Simulation summary

GaCuTe₂ (Pm, monoclinic) by HSE06+D3(BJ) → computed minimum vertical band gap 0.903 eV [experiment: GaCuTe2 (chalcopyrite, I-42d): band gap 1.23 eV]
CaCdOS (P63mc), +0.5% uniaxial strain along [0001] by MN12-SX → computed minimum vertical band gap 2.682 eV